{"formula": "Nb3Ge/Si (111) metal-semiconductor junction", "xc": "r²SCAN with HSE06 band edges", "n-type Schottky barrier height [eV]": 0.44, "p-type Schottky barrier height [eV]": 0.68}
{"formula": "Fm-3m K2SiF6(110) on P21/c La2Si2O7(011)", "xc": "r²SCAN+rVV10 with HSE06 band edges", "valence band lineup (K2SiF6 measured from La2Si2O7) [eV]": -3.46, "conduction band lineup (K2SiF6 measured from La2Si2O7) [eV]": -0.21}
{"formula": "Au/GaSb (001) metal-semiconductor junction", "xc": "r²SCAN with HSE06 band edges", "remark": "this method failed a lab check: a barrier's change between two contacts on one III–V crystal; this method failed a lab check: a barrier's change between two nitrides or other such compounds on Si or Ge", "n-type Schottky barrier height [eV]": 0.43, "p-type Schottky barrier height [eV]": 0.11, "observed": "Au on GaSb: Schottky barrier for electrons = 0.61 eV (300 K, n-type), Schottky barrier for holes = 0.07 eV (interface Fermi level relative to valence band maximum)"}
{"formula": "CoGe2 (201)/rhombohedral LaAlO3 (10-14) interface", "xc": "r²SCAN+rVV10 with HSE06 band edges", "remark": "this method failed a lab check: a barrier's change between two metals on one substrate", "n-type Schottky barrier height [eV]": 1.60, "p-type Schottky barrier height [eV]": 3.64}
{"formula": "Zr2InN (0001)/RuAl (110)", "xc": "r²SCAN+rVV10", "interfacial work of separation [J/m^2]": 4.88, "shortest interfacial contact distance [angstrom]": 2.70, "work function of Zr2InN minus that of RuAl [eV]": -0.15}
{"formula": "P63/mmc Co(0001) on R-3m CdCl2(0001)", "xc": "r²SCAN+rVV10", "remark": "this method failed a lab check: work of separation", "interfacial work of separation [J/m^2]": 0.32}
{"formula": "film of Re3Bi on amorphous ZrO2", "xc": "DFT-r2SCAN", "remark": "a learned potential made the glass; this method failed a lab check: effective work function on HfO₂", "EWF [eV]": 4.426}
{"formula": "amorphous SiO2/largely crystalline HfO2 with an oxide layer of 50% Cs and 50% Hg", "xc": "r²SCAN with HSE06's opening", "remark": "a learned potential made the glass", "computed slab bandgap [eV]": 3.012}